Calculated properties

reaction Mo(CH2CHCH2)Cp(CO)2* → Mo(CH2CHCH)Cp(CO)2* + H* on Mo(110) precovered with 11.4 H per nm², 1.75 nm² cell | RPBE//rev-vdW-DF2 | energy of the transition state relative to the gas-phase reactant: 0.02 eV | energy of the transition state less that on the clean surface, both relative to the gas: 1.49 eV
reaction Ru(PhEt)(chd)* → Ru(cyclo[C(CHCH3)CHCHCHCHCH])(chd)* + H* on Ru(0001) precovered with 5.0 O per nm², 1.59 nm² cell, PhEt: ethylbenzene, chd: 1,3-cyclohexadiene | r2SCAN+rVV10//rev-vdW-DF2 (remark: the same calculation in rev-vdW-DF2 missed its lab check on clean surfaces' barriers; any barrier to entering the layer is left out) | energy of the transition state relative to the gas-phase reactant: -1.78 eV
conversion of the ring species cyclo[C(CH$_{2}$CH$_{3}$)CH$_{2}$CH$_{2}$CH$_{2}$CH]* to cyclo[C(CH$_{2}$CH$_{3}$)CH$_{2}$CH$_{2}$CHCH]* with release of H* onto Rh(111) | RPBE//rev-vdW-DF2 | energy of the transition state relative to the gas-phase reactant: 0.86 eV